DD-PBE0 on r2SCAN geometries predicts that amorphous HfSiO4 with one added Ag atom (net charge -1, Fermi energy at midgap, cell average over ground-state sites) (remark: not checked against measurements; a learned potential made the glass) has a formation energy with μ_Ag set to the energy of an isolated Ag atom of 1.09 eV. PBEsol on r2SCAN geometries gives Li on V's site in V2AlC (P63/mmc) (remark: not checked against measurements) a Li impurity formation energy, referenced to bulk Li and bulk V of 2.06 eV. optB86b-vdW on r2SCAN geometries predicts that V on Nb's site in Nb2N (P-31m) (remark: not checked against measurements) has a V impurity formation energy, referenced to bulk V and bulk Nb of 0.31 eV. r2SCAN+rVV10 on r2SCAN geometries predicts that a single W atom inserted into an amorphous SiN:H network with 20 at.% H (net charge +3, Fermi energy at midgap, cell average over ground-state sites) (remark: not checked against measurements; the glass is a bond-switching model; the glass settled further in some cells) has a solution energy relative to bulk W of 6.54 eV and a formation energy with μ_W set to the energy of an isolated W atom of -1.82 eV.